DFT results

Ru (11-21)[1-100] STGB (hcp), pulled along its normal at 0 K with the lateral lattice held, 40-site bicrystal 4.7 Å across at its narrowest with boundaries 13 Å apart | DFT (r2SCAN) (remark: not checked against measurements) | ideal tensile strength change with respect to the single crystal strained the same way in a minimal cell: -26.0 %